First-principles data

r2SCAN-D4//PBE0-D3(BJ) predicts that gaseous NbCl has an energy of the broken-symmetry triplet relative to the quintet of 58.7 kJ/mol.
PBE0-D3(BJ) gives gaseous VCl an energy of the broken-symmetry triplet relative to the quintet of 78.4 kJ/mol.
ωB97M-V//PBE0-D3(BJ) predicts that gaseous CoCl3 has an energy of the broken-symmetry triplet relative to the quintet of 85.1 kJ/mol.
PBE0-D3(BJ) predicts that gaseous NbBr has an energy of the broken-symmetry triplet relative to the quintet of 66.8 kJ/mol.